Computed values

Cd2ZnSeTe2 (space group Cmc21), (100) surface, 19.8 Å film by DFT (PBEsol) -> electron affinity 4.13 eV
CsCrSe2 (space group R-3m) by DFT (PBEsol) -> magnetization M 0.75 Bohr magnetons per atom
Nb15Ru (space group Pm-3m), neutral missing Nb atom (site 2 of 4), 32-atom simulation cell by r2SCAN+D3(BJ) -> average DOS within approximately ±0.4 eV of the Fermi level 1.048 states/eV per atom
VMoO5 (space group P4/n), Au substituting for Mo, 1 in 4 by r2SCAN meta-GGA -> average DOS within approximately ±0.4 eV of the Fermi level 0.042 states/eV per atom, spin polarization near E_F -2.73 %, M_tot per cell 1 Bohr magnetons, largest atomic spin magnetic moment 0.524 Bohr magnetons
In2Ga3As2Sb3(0 1 0) surface (space group Imm2), film 8.6 angstroms in thickness by MACE-MPA-0 (machine-learned potential) -> surface energy 0.42 J m-2
BaAl2S4(1 0 0) surface (space group P4/nbm), film 15.3 angstroms in thickness by r2SCAN meta-GGA -> calculated bandgap 3.97 eV [lab value: bulk BaAl2S4 (cubic, Pa-3): band gap 4.1 eV]
InGa5N3PAs2 (space group Cm) by MS-B86bl -> calculated bandgap 0.00 eV
Ga3AlN3P (space group P3m1), neutral Al-on-Ga antisite (site 2 of 6), 48-atom host supercell, chemical potentials taken from the elemental phases by HSE06 hybrid DFT (remark: doubtful: it includes the strain energy of another functional's geometry) -> formation enthalpy -0.90 eV
MgCd3SeTe3 (space group P3m1), (11-20) surface, 4.5 Å film by HSE06 hybrid DFT -> surface energy 0.20 J m-2
MnNiSn(11-20) surface (space group P63/mmc), film 8.6 angstroms in thickness by DFT (PBEsol) -> surface energy 1.40 J m-2
RhAgTe4 (space group P2/m), (100) surface, 15.4 Å film by HSE06 hybrid DFT -> average DOS within approximately ±0.2 eV of the Fermi level 0.247 states/eV per atom
Al7P6Sb (space group R3), neutral P self-interstitial, 56-atom simulation cell by r2SCAN meta-GGA -> greatest distance moved by any host atom 0.806 Å